NH3 adsorbed on the Ru(0001) surface precovered with 3.9 × 10^14 C2H5/cm², cell cross-section 1.02 nm^2
functional: rev-vdW-DF2
nearest surface Ru distance from adsorbate N: 2.21 Å
N–H bond length in the adsorbate: 1.02 Å